Computed values

Formula, Symmetry, Case, Functional, Remark, Result
Hf3Nb2Se9Te, #156, lattice fixed to that of Hf3V2Se9Te, r2SCAN+rVV10, -, density of states within about 0.4 eV of the Fermi level 0.318 states/eV per atom
Cs2CuAsCl6, #225, -, MACE-MPA-0 (machine-learned potential), doubtful: it relaxed to a cell whose proportions differ from the given one's by over 8%, volume 28.2 Å³/atom
Mg2NiGaO6, #146, -0.5% (0001) biaxial strain, vdW-DF2, -, net moment 0.10 μB/atom
RbCaVI2Cl4, #5, antiferromagnetic order between adjacent (110) planes, WC, doubtful: it includes the strain energy of another functional's geometry, energy relative to the ferromagnetic start 3.99 meV per V atom
LiPd2In, #225, lattice fixed to that of ZrPd2In, HSE06, -, density of states within about 0.2 eV of the Fermi level 0.363 states/eV per atom; mean Fermi velocity 9.202 10⁵ m/s
ordered YTe0.5S0.5, #166, -, PET-OMat-S (machine-learned potential), -, volume 25.1 Å³/atom
Co4ZnGaN2, #187, -, LDA+SOC, -, density of states within about 0.2 eV of the Fermi level 0.508 states/eV per atom
Ti15Al6Bi2As, #69, lattice fixed to that of Ti15In6Bi2As, PBEsol, -, density of states within about 0.4 eV of the Fermi level 0.982 states/eV per atom
CuPN2, #122, +1.2% (001) biaxial strain, r2SCAN, -, volume 9.7 Å³/atom
ordered PtTe0.5Se0.5, #123, -, r2SCAN, -, calculated band gap 0.00 eV
chalcopyrite CdSiP2, -, [110] axis strained uniaxially by -1.6%, PET-OMat-S (machine-learned potential), -, volume 21.5 Å³/atom
La5As4Bi, #166, -, MS0, -, density of states within about 0.2 eV of the Fermi level 0.138 states/eV per atom
Ti3Cu4, #139, [001] axis strained uniaxially by -2.4%, EAM (force field), -, "energy relative to the unstrained cell 1.056 meV/atom; uniaxial stress, positive in tension -1.052 GPa"
Li2CaAg2P2, #166, -0.8% (10-10) biaxial strain, r2SCAN, -, calculated band gap 0.00 eV
Sr4GeS5, #87, -, PET-MAD-S 1.6 (machine-learned potential), -, bulk modulus 53 GPa
InOBr, #59, -, PET-OMAD-S+D3(BJ) (machine-learned potential), -, volume 20.3 Å³/atom